First-principles data

r2SCAN meta-GGA gives the Al1 C1 Sc2 Y1 (100) surface [P4/mmm, tetragonal] (ScAl termination above YScC and, on the other side, YScC termination above ScAl) a surface energy averaged over both terminations of 1.44 J/m2 and a mean tensile surface stress averaged over in-plane directions of 0.9 N/m.